Simulation summary

## diamond cubic Si in Fd-3m, Mn on Si's site, charge -2, spin 5/2, about Td symmetry, nucleus: Si with 4 Si at 2.33 to 2.36 Å, 3.87 Å from the atom with the most spin, mean of 12 alike
HSE06 hybrid DFT results
spin density integrated over the atom's Voronoi cell: 0.015 electrons
net s-electron spin within the atom's projector augmented-wave sphere: 0.002 electrons
local p-channel spin population (PAW-sphere projection): 0.003 electrons
d-projected spin magnetization within the atom's PAW sphere: 0.001 electrons